Computed values

When the Cd₆Se₅Te (10-10) surface (P31m) (13.1 Å thick) is calculated with HSE06 hybrid DFT, the electron affinity is 4.11 eV.